Relaxed structures from a DFT study of Y on Ga's site at the perfect basal screw dislocation in GaN (P63mc)

They can include metastable forms and reference structures, such as a clean host or a free molecule. Learned potentials proposed many of the starting structures, and made any amorphous part.

The defect in the dipole's cell (Ga287N288Y), relaxed in r2SCAN:
576
Lattice="16.6421 -15.5336 1.5917 16.5744 15.5336 -1.592 0 0 12.7345" pbc="T T T"
N 23.254 7.482 -0.671
Ga 10.364 8.084 -0.625
N 12.204 7.451 -0.472
Ga 21.417 8.108 -0.507
N 21.43 10.056 -0.492
Ga 12.206 10.669 -0.488
N 21.422 4.869 -0.384
Ga 12.218 5.5 -0.413
N 17.735 7.458 -0.401
Ga 15.896 8.091 -0.395
N 15.899 10.041 -0.401
Ga 17.738 10.68 -0.396
N 15.901 4.864 -0.305
Ga 17.737 5.507 -0.312
N 17.735 12.63 -0.325
Ga 15.897 13.264 -0.302
N 12.202 2.263 -0.177
N 23.036 2.142 -0.088
N 17.715 2.272 -0.113
Ga 15.885 2.914 -0.134
Ga 21.322 2.911 -0.135
N 15.921 -0.319 0.146
Ga 17.751 0.324 0.129
N 21.4 -0.366 0.239
Ga 12.238 0.318 0.185
N 3.866 2.274 0.203
N 25.968 2.269 0.206
Ga 29.779 2.911 0.178
N 17.765 -2.907 0.331
Ga 15.927 -2.269 0.304
N 12.245 -2.916 0.389
Ga 21.439 -2.297 0.433
N 10.428 -0.323 0.379
Ga 23.209 0.289 0.38
Ga 10.412 -2.267 0.53
N 23.293 -2.888 0.635
Ga 7.611 2.903 0.559
N 7.614 4.853 0.61
Ga 26.046 5.478 0.6
N 10.406 -5.493 0.65
Ga 23.307 -4.846 0.658
N 27.009 -5.498 0.94
Ga 6.7 -4.848 0.937
Ga 24.203 8.098 0.89
N 6.69 -2.892 0.963
N 24.212 4.833 0.988
Ga 9.443 5.491 0.966
N 9.43 7.444 0.952
Ga 27.013 -2.266 1.058
N 20.494 7.463 1.1
Ga 13.132 8.087 1.127
N 13.135 10.036 1.109
Ga 20.502 10.684 1.117
N 28.846 -2.916 1.198
Ga 4.855 -2.27 1.173
N 27.024 -0.315 1.212
N 9.393 2.248 1.246
Ga 24.114 2.885 1.245
N 13.144 4.86 1.203
Ga 20.49 5.515 1.207
N 14.972 7.454 1.197
Ga 18.655 8.096 1.185
N 18.662 10.046 1.188
Ga 14.974 10.675 1.191
Ga 6.647 0.35 1.314
N 18.653 4.871 1.29
Ga 14.979 5.503 1.273
N 14.972 12.625 1.273
Ga 18.659 13.268 1.274
N 4.84 -0.319 1.386
N 32.54 -0.321 1.447
Ga 28.844 0.315 1.394
Ga 13.131 2.912 1.405
Ga 1.152 0.327 1.474
N 14.962 2.27 1.474
N 20.401 2.263 1.478
Ga 18.602 2.921 1.478
N 15.026 -13.268 1.712
Ga 18.687 -12.613 1.743
Ga 14.995 0.321 1.721
N 28.798 2.264 1.731
N 13.171 -0.323 1.793
N 18.661 -0.326 1.754
Ga 20.484 0.324 1.78
Ga 4.799 2.926 1.834
N 18.701 -10.663 1.903
Ga 15.023 -10.03 1.905
N 15.006 -2.91 1.91
Ga 18.681 -2.273 1.92
Ga 26.963 2.907 1.861
N 13.187 -10.676 1.962
Ga 20.537 -10.022 1.994
N 15.011 -8.081 1.984
Ga 13.171 -7.447 2.049
Ga 18.694 -7.442 2.005
N 18.693 -5.493 2.001
Ga 15.009 -4.859 1.991
N 20.518 -2.916 2.03
Ga 13.168 -2.272 1.956
Ga 9.445 0.32 1.962
N 6.593 2.242 2.022
N 20.535 -8.074 2.094
N 13.171 -5.5 2.069
Ga 20.534 -4.864 2.08
N 24.275 -0.321 2.066
N 26.995 4.846 2.146
N 9.46 -8.099 2.215
N 9.463 -2.903 2.164
Ga 24.24 -2.265 2.248
Ga 6.665 5.489 2.191
Ga 24.235 -7.448 2.302
N 24.24 -5.492 2.272
Ga 9.473 -4.851 2.254
N 7.636 -5.485 2.511
Ga 26.078 -4.857 2.52
Ga 7.64 -2.255 2.544
N 23.266 7.444 2.5
N 26.068 -2.906 2.61
N 10.387 4.851 2.598
Ga 23.263 5.494 2.604
Ga 10.364 8.083 2.558
N 12.205 7.451 2.711
Ga 21.428 8.094 2.675
N 21.435 10.046 2.69
Ga 12.208 10.669 2.695
N 3.922 -2.899 2.765
Ga 29.776 -2.272 2.814
N 7.687 -0.312 2.756
Ga 26.044 0.321 2.816
Ga 10.377 2.908 2.836
N 21.424 4.87 2.795
Ga 12.218 5.5 2.771
N 17.733 7.459 2.785
Ga 15.894 8.092 2.789
N 15.899 10.042 2.781
Ga 17.737 10.68 2.788
N 23.167 2.238 2.903
N 15.898 4.865 2.88
Ga 17.733 5.51 2.876
N 17.736 12.631 2.857
Ga 15.897 13.265 2.879
N 2.082 -0.316 3.039
N 29.782 -0.321 2.971
Ga 3.906 0.339 3.026
N 12.201 2.263 3.007
Ga 21.367 2.917 3.004
Ga 31.609 0.321 3.051
N 17.696 2.272 3.089
Ga 15.874 2.916 3.059
N 17.768 -13.261 3.313
Ga 15.94 -12.619 3.317
N 15.915 -0.321 3.333
Ga 17.741 0.325 3.319
Ga 29.738 2.912 3.339
N 21.433 -0.327 3.418
Ga 12.237 0.318 3.369
N 3.868 2.274 3.385
N 15.943 -10.67 3.483
Ga 17.778 -10.025 3.501
N 17.761 -2.907 3.519
Ga 15.923 -2.27 3.489
Ga 23.244 0.334 3.525
N 25.985 2.258 3.468
N 21.466 -10.657 3.587
Ga 12.253 -10.036 3.577
N 12.239 -8.086 3.645
N 17.772 -8.077 3.59
Ga 15.932 -7.443 3.577
N 15.932 -5.494 3.585
Ga 17.77 -4.856 3.585
N 12.244 -2.919 3.573
Ga 21.453 -2.277 3.617
N 10.427 -0.323 3.563
Ga 21.466 -7.445 3.702
N 21.468 -5.493 3.686
Ga 12.243 -4.866 3.666
Ga 10.412 -2.267 3.715
Ga 7.611 2.904 3.743
Ga 10.398 -7.454 3.795
N 10.403 -5.502 3.829
Ga 23.306 -4.852 3.845
N 23.292 -2.898 3.827
N 7.614 4.853 3.793
Ga 26.052 5.49 3.791
N 23.303 -8.091 3.873
N 27.011 -5.499 4.123
Ga 6.699 -4.844 4.123
N 6.69 -2.891 4.147
Ga 9.444 5.49 4.15
N 9.431 7.442 4.136
Ga 24.202 8.086 4.068
Ga 27.018 -2.267 4.242
N 24.226 4.857 4.181
Ga 24.212 2.908 4.322
N 20.498 7.461 4.282
Ga 13.132 8.087 4.31
N 13.137 10.035 4.291
Ga 20.504 10.68 4.299
N 28.852 -2.916 4.381
Ga 4.854 -2.269 4.357
N 27.034 -0.321 4.39
N 9.393 2.249 4.43
N 13.143 4.86 4.388
Ga 20.497 5.513 4.39
N 14.972 7.454 4.381
Ga 18.659 8.096 4.368
N 18.663 10.046 4.371
Ga 14.975 10.675 4.374
Ga 6.647 0.35 4.497
N 18.66 4.871 4.472
Ga 14.977 5.504 4.458
N 14.978 12.624 4.455
Ga 18.659 13.267 4.457
N 4.84 -0.319 4.57
N 32.542 -0.318 4.623
Ga 28.85 0.316 4.578
N 20.452 2.272 4.631
Ga 13.127 2.913 4.592
Ga 1.154 0.328 4.654
N 14.956 2.27 4.664
Ga 18.631 2.92 4.65
N 15 -13.263 4.883
Ga 18.69 -12.612 4.924
N 18.675 -0.319 4.934
Ga 14.991 0.321 4.907
N 28.819 2.263 4.921
N 13.168 -0.324 4.977
Ga 20.5 0.334 4.962
Ga 4.799 2.926 5.017
N 13.182 -10.675 5.143
N 18.703 -10.662 5.085
Ga 15.017 -10.031 5.087
N 15.004 -2.91 5.095
Ga 13.167 -2.272 5.139
Ga 18.686 -2.269 5.102
Ga 9.445 0.321 5.145
Ga 26.995 2.913 5.071
Ga 20.538 -10.022 5.177
N 15.008 -8.081 5.167
Ga 13.168 -7.446 5.23
Ga 18.696 -7.439 5.188
N 18.697 -5.49 5.184
Ga 15.008 -4.859 5.175
N 20.525 -2.904 5.21
N 24.288 -0.31 5.229
N 6.593 2.242 5.206
N 20.535 -8.074 5.278
N 13.17 -5.499 5.252
Ga 20.537 -4.856 5.261
N 9.463 -2.906 5.347
N 27.004 4.854 5.335
N 9.464 -8.091 5.402
Ga 9.472 -4.856 5.435
Ga 24.245 -2.257 5.427
Ga 6.665 5.489 5.375
Ga 24.236 -7.45 5.486
N 24.242 -5.496 5.457
N 7.634 -5.492 5.69
Ga 26.079 -4.858 5.702
Ga 7.641 -2.254 5.728
N 23.267 7.448 5.681
Ga 10.365 8.082 5.742
N 26.07 -2.908 5.792
N 10.387 4.851 5.783
Ga 23.272 5.494 5.786
N 3.922 -2.901 5.948
N 7.687 -0.311 5.939
N 12.205 7.45 5.895
Ga 21.43 8.094 5.858
N 21.435 10.047 5.874
Ga 12.212 10.665 5.878
Ga 29.783 -2.274 5.996
Ga 26.06 0.325 5.993
N 23.205 2.251 6.004
Ga 10.375 2.908 6.021
N 21.431 4.877 5.979
Ga 12.218 5.5 5.955
N 17.734 7.458 5.966
Ga 15.895 8.091 5.973
N 15.899 10.041 5.965
Ga 17.738 10.68 5.971
N 17.737 12.63 6.041
N 29.797 -0.325 6.147
N 15.901 4.865 6.062
Ga 17.737 5.509 6.057
Ga 15.898 13.264 6.063
N 2.081 -0.316 6.222
Ga 3.905 0.34 6.209
Ga 31.62 0.321 6.231
N 12.2 2.263 6.193
Ga 15.884 2.915 6.238
Ga 21.403 2.925 6.171
N 17.713 2.274 6.261
N 17.767 -13.26 6.489
Ga 15.938 -12.617 6.486
N 15.92 -0.319 6.515
Ga 17.748 0.327 6.499
Ga 29.777 2.918 6.509
N 21.448 -0.318 6.598
Ga 12.236 0.318 6.554
N 3.866 2.275 6.568
N 15.944 -10.668 6.662
Ga 17.779 -10.024 6.682
N 17.764 -2.905 6.7
Ga 15.926 -2.268 6.671
N 10.426 -0.323 6.746
Ga 23.258 0.356 6.683
N 26.013 2.256 6.659
N 21.466 -10.657 6.771
Ga 12.259 -10.029 6.761
N 12.242 -8.08 6.829
N 17.773 -8.076 6.772
Ga 15.933 -7.441 6.758
N 15.933 -5.492 6.767
Ga 12.244 -4.864 6.85
Ga 17.771 -4.854 6.767
N 12.244 -2.917 6.757
Ga 21.461 -2.27 6.799
Ga 21.466 -7.443 6.885
N 21.469 -5.492 6.867
Ga 10.412 -2.267 6.897
Ga 7.611 2.903 6.927
Ga 10.4 -7.448 6.981
N 10.405 -5.497 7.012
Ga 23.308 -4.851 7.026
N 23.297 -2.897 7.005
N 7.614 4.853 6.977
Ga 26.056 5.495 6.975
N 23.303 -8.091 7.057
Ga 24.204 8.101 7.244
N 27.013 -5.501 7.306
Ga 6.7 -4.844 7.303
N 6.69 -2.89 7.329
Ga 9.443 5.491 7.334
N 9.431 7.443 7.32
Ga 27.028 -2.274 7.419
N 24.229 4.86 7.362
Ga 4.854 -2.269 7.539
Ga 24.231 2.904 7.472
N 20.495 7.463 7.464
Ga 13.134 8.085 7.494
Ga 18.658 8.095 7.55
N 13.138 10.033 7.476
Ga 20.502 10.683 7.481
N 28.86 -2.922 7.562
N 27.063 -0.334 7.556
N 9.391 2.249 7.614
N 13.145 4.86 7.571
Ga 14.98 5.503 7.641
Ga 20.498 5.513 7.571
N 14.974 7.453 7.565
N 18.662 10.046 7.554
Ga 14.976 10.673 7.558
N 14.978 12.622 7.64
Ga 18.659 13.268 7.641
Ga 6.646 0.351 7.681
N 18.661 4.873 7.654
N 4.839 -0.318 7.753
N 32.543 -0.32 7.809
Ga 1.155 0.327 7.839
Ga 28.873 0.317 7.752
N 14.963 2.271 7.844
N 20.462 2.278 7.797
Ga 13.132 2.912 7.774
Ga 18.642 2.922 7.827
N 15.028 -13.264 8.061
Ga 18.687 -12.612 8.105
N 18.68 -0.317 8.113
Ga 14.995 0.322 8.089
Ga 20.503 0.341 8.136
N 28.881 2.261 8.082
N 13.171 -0.322 8.16
Ga 4.797 2.926 8.201
Ga 27.062 2.907 8.222
N 13.194 -10.669 8.322
N 18.702 -10.662 8.268
Ga 15.025 -10.027 8.268
N 15.013 -8.078 8.35
N 15.006 -2.908 8.278
Ga 13.168 -2.271 8.322
Ga 18.689 -2.268 8.283
Ga 9.444 0.319 8.329
Ga 20.538 -10.021 8.361
Ga 13.173 -7.443 8.413
Ga 18.696 -7.439 8.371
N 13.172 -5.496 8.435
N 18.697 -5.49 8.367
Ga 15.01 -4.857 8.358
Ga 20.537 -4.857 8.442
N 20.527 -2.906 8.387
N 24.321 -0.324 8.393
N 6.591 2.242 8.389
N 20.535 -8.074 8.461
N 9.463 -2.9 8.53
N 27.018 4.858 8.51
N 9.465 -8.083 8.586
N 24.243 -5.493 8.641
Ga 9.474 -4.849 8.617
Ga 24.257 -2.263 8.602
Ga 6.665 5.489 8.559
Ga 24.236 -7.448 8.67
N 23.259 7.482 8.849
N 7.637 -5.481 8.871
Ga 26.082 -4.861 8.885
Ga 7.639 -2.255 8.912
Ga 10.364 8.083 8.927
N 26.079 -2.912 8.973
N 10.388 4.851 8.966
Ga 23.266 5.531 8.95
Ga 21.424 8.105 9.038
N 3.922 -2.899 9.13
N 7.686 -0.311 9.123
N 23.204 2.216 9.14
Ga 12.218 5.5 9.138
N 12.205 7.451 9.079
N 17.736 7.458 9.15
N 15.899 10.04 9.149
N 21.431 10.055 9.058
Ga 12.211 10.664 9.063
Ga 29.782 -2.279 9.181
Ga 26.113 0.314 9.153
Ga 10.377 2.908 9.204
N 15.903 4.864 9.246
N 21.431 4.879 9.158
Ga 17.739 5.508 9.24
Ga 15.896 8.09 9.157
Ga 17.738 10.68 9.155
N 17.736 12.63 9.226
Ga 15.897 13.263 9.249
N 29.794 -0.33 9.337
Ga 21.422 2.924 9.341
N 2.08 -0.316 9.407
Ga 3.904 0.339 9.394
Ga 31.62 0.318 9.419
N 12.201 2.263 9.374
N 17.72 2.273 9.439
Ga 15.89 2.915 9.42
N 17.772 -13.261 9.675
Ga 15.945 -12.619 9.672
N 15.924 -0.318 9.697
Ga 12.238 0.318 9.737
Ga 17.753 0.326 9.681
Ga 29.789 2.909 9.693
N 15.945 -10.669 9.847
N 21.435 -0.33 9.772
Ga 23.24 0.326 9.803
N 26.195 2.2 9.77
N 3.866 2.274 9.753
Ga 12.268 -10.026 9.941
Ga 17.78 -10.025 9.866
Ga 15.934 -7.441 9.943
N 12.246 -2.914 9.94
N 17.765 -2.905 9.881
Ga 15.927 -2.268 9.854
N 10.427 -0.323 9.93
N 21.465 -10.657 9.954
N 12.249 -8.077 10.011
N 17.773 -8.077 9.955
N 15.933 -5.492 9.951
N 21.472 -5.492 10.049
Ga 12.247 -4.86 10.033
Ga 17.772 -4.854 9.95
Ga 21.456 -2.28 9.98
Ga 21.467 -7.444 10.067
Ga 10.412 -2.267 10.082
Ga 7.611 2.903 10.11
Ga 26.065 5.529 10.139
N 23.303 -8.091 10.24
Ga 10.409 -7.436 10.158
N 10.407 -5.487 10.194
Ga 23.309 -4.846 10.211
N 23.301 -2.888 10.186
N 7.614 4.853 10.161
Ga 24.202 8.081 10.43
N 27.011 -5.498 10.494
Ga 6.7 -4.847 10.489
N 6.69 -2.891 10.514
N 24.216 5.027 10.526
Ga 9.443 5.49 10.517
N 9.429 7.443 10.504
Ga 27.023 -2.281 10.61
N 20.499 7.462 10.648
N 28.858 -2.924 10.749
Ga 4.854 -2.27 10.723
N 14.973 7.453 10.748
Ga 13.133 8.086 10.679
Ga 18.659 8.095 10.734
N 13.137 10.034 10.662
N 18.662 10.046 10.739
Ga 14.975 10.673 10.743
Ga 20.501 10.687 10.665
N 27.047 -0.346 10.768
N 9.392 2.249 10.797
N 13.145 4.86 10.754
N 18.662 4.869 10.838
Ga 14.98 5.503 10.823
Ga 20.5 5.509 10.752
N 14.976 12.622 10.825
Ga 18.658 13.269 10.825
N 4.839 -0.319 10.937
Ga 28.865 0.293 10.944
Ga 6.646 0.35 10.865
Y 24.351 2.854 10.927
N 32.54 -0.321 10.998
Ga 1.153 0.327 11.024
N 14.963 2.27 11.024
N 20.474 2.271 10.985
Ga 13.132 2.912 10.956
Ga 18.646 2.917 11.008
N 15.036 -13.268 11.25
Ga 18.687 -12.613 11.292
N 13.172 -0.322 11.343
N 18.681 -0.319 11.297
Ga 14.996 0.322 11.271
Ga 20.512 0.328 11.327
N 28.91 2.241 11.293
Ga 4.798 2.926 11.385
Ga 27.134 2.889 11.404
N 13.192 -10.677 11.509
N 18.702 -10.662 11.453
Ga 15.025 -10.03 11.454
Ga 20.538 -10.021 11.545
N 15.012 -8.081 11.534
Ga 15.01 -4.858 11.542
N 15.007 -2.909 11.461
Ga 13.169 -2.27 11.506
Ga 18.688 -2.269 11.466
Ga 9.444 0.32 11.513
N 20.535 -8.073 11.644
Ga 13.173 -7.444 11.599
Ga 18.695 -7.442 11.555
N 13.172 -5.496 11.621
N 18.694 -5.494 11.55
Ga 20.535 -4.864 11.624
N 20.522 -2.918 11.565
N 24.268 -0.268 11.605
N 6.592 2.242 11.573
N 9.463 -2.905 11.715
N 27.005 4.834 11.685
Ga 6.665 5.489 11.742
N 9.481 -8.058 11.765
N 24.24 -5.493 11.823
Ga 9.472 -4.856 11.803
Ga 24.24 -2.237 11.787
Ga 24.235 -7.449 11.853
N 7.635 -5.491 12.059
Ga 26.075 -4.855 12.071
Ga 7.64 -2.256 12.095
N 10.388 4.851 12.15
N 26.061 -2.902 12.161
Ga 23.247 5.546 12.153
N 3.921 -2.896 12.315
N 7.687 -0.312 12.307
Ga 29.779 -2.279 12.369
Ga 26.058 0.311 12.355
Ga 10.377 2.908 12.387
N 29.788 -0.332 12.532
N 2.08 -0.315 12.592
Ga 3.904 0.339 12.577
Ga 31.614 0.317 12.607
N 17.769 -13.261 12.862
Ga 15.941 -12.621 12.865
N 15.944 -10.671 13.034
N 21.465 -10.657 13.138
Ga 12.266 -10.031 13.125
Ga 17.779 -10.027 13.051
N 17.772 -8.078 13.14
Ga 15.933 -7.443 13.127
N 15.932 -5.494 13.135
Ga 17.771 -4.857 13.134
N 12.244 -8.084 13.198
N 21.468 -5.49 13.235
Ga 12.245 -4.862 13.218
Ga 21.466 -7.443 13.252
N 23.302 -8.091 13.424
Ga 10.404 -7.442 13.351
